Calculated properties

hybrid DFT (HSE06) predicts that Ga_Hf near the a-HfO2/a-In3GaZn2O8 interface (6-coordinated site (all O) in amorphous HfO2, 5.8 Å away from interface 2) (remark: one site in one model; shallow levels aren't counted) has a stable charge with the Fermi level at the VBM of amorphous In3GaZn2O8 of 1 e and a stable charge with the Fermi level at the CBM of amorphous In3GaZn2O8 of -1 e. DFT (r2SCAN) gives N on O's site near the interface of amorphous Al2O3 on amorphous In3GaZn2O8 (5.3 Å into the amorphous Al2O3 from interface 1, at a site bonded to 4 Al) (remark: one site in one model; shallow levels aren't counted) a stable charge with the Fermi level at the VBM of amorphous In3GaZn2O8 of 1 e and a stable charge with the Fermi level at the CBM of amorphous In3GaZn2O8 of 0.00 e.